{"formula": "a-GaZnO (Ga:Zn = 5:1)", "case": "O atom (neighbours Ga at 1.85 Å (which has 4 O), Ga at 1.90 Å (4 O), Ga at 1.94 Å (3 O); 2.88 Å from the defect) at an O vacancy (charge 0; the missing O was bonded to 2 Ga and 1 Zn; nearest metals Ga at 1.6 Å, Ga at 1.7 Å, Zn at 2.6 Å, Ga at 3.0 Å and Ga at 3.3 Å)", "xc": "r2SCAN with a full core hole", "remark": "such values missed their lab check; a learned potential made the glass", "chemical shift of the O K absorption edge onset vs. the same atom with the defect absent [eV]": -0.33, "shift in the center of gravity of the O K-edge absorption relative to the same atom without the defect [eV]": 0.05}
{"formula": "aqueous [Cu(H2PO4)2(H2O)]⁻", "case": "trigonal planar, singlet, ligand bound by 2 phosphoryl O, protonated at phosphoryl O ×4; ligand, in any protonation state: phosphate", "xc": "B3LYP-D4/C-PCM with 12 explicit outer waters", "avg. d(Cu–O_phosphoryl) [angstrom]": 2.035, "average Cu–OH₂ bond length [angstrom]": 2.052, "n_HB donated to outer-shell waters": 4, "number of HOH···solute hydrogen bonds from the outer waters": 7}